r²SCAN and HSE06 run on CuTaO3F (P-1) finished: electronic contribution to the dielectric constant = 3.70, ionic permittivity = 6.56, optical index n = 1.92, birefringence = 0.204, normal-incidence reflectivity from ε_∞ = 0.100, electronic polarizability = 8.47 Å³ per formula unit
DFT-r2SCAN run on orthorhombic Li2CdGeO4 (Pmn21) finished: electronic contribution to the dielectric constant = 3.29, ionic permittivity = 3.91, optical index n = 1.81, birefringence = 0.075, normal-incidence reflectivity from ε_∞ = 0.084, electronic polarizability = 9.60 Å³ per formula unit
DFT-HSE06 run on double perovskite Bi2FeCrO6 finished: electronic contribution to the dielectric constant = 6.28, optical index n = 2.50, birefringence = 0.095, normal-incidence reflectivity from ε_∞ = 0.184, electronic polarizability = 18.7 Å³ per formula unit
r²SCAN+rVV10 and PBEsol+U run on AgFe2GaTe4 (I-42m) finished: electronic contribution to the dielectric constant = 10.9, ionic permittivity = 1.51, optical index n = 3.31, birefringence = 0.170, normal-incidence reflectivity from ε_∞ = 0.287, electronic polarizability = 42.2 Å³ per formula unit
DFT-HSE06 run on orthorhombic KSrPO4 (Pnma) finished: electronic contribution to the dielectric constant = 2.63, optical index n = 1.62, birefringence = 0.002, normal-incidence reflectivity from ε_∞ = 0.056, electronic polarizability = 8.25 Å³ per formula unit
r²SCAN and r²SCAN+rVV10 run on Ba2BiAlS5 (Cmc21) finished: electronic contribution to the dielectric constant = 5.80, ionic permittivity = 13.0, optical index n = 2.41, birefringence = 0.220, normal-incidence reflectivity from ε_∞ = 0.171, electronic polarizability = 35.1 Å³ per formula unit
PBEsol+U run on orthorhombic CaNb3O6 (Immm) finished: electronic contribution to the dielectric constant = 11.5, ionic permittivity = 13.3, optical index n = 3.39, birefringence = 0.357, normal-incidence reflectivity from ε_∞ = 0.296, electronic polarizability = 22.6 Å³ per formula unit
PBEsol+U run on orthorhombic AgIrF7 (Pnma) finished: electronic contribution to the dielectric constant = 6.99, ionic permittivity = 3.37, optical index n = 2.64, birefringence = 1.374, normal-incidence reflectivity from ε_∞ = 0.204, electronic polarizability = 23.3 Å³ per formula unit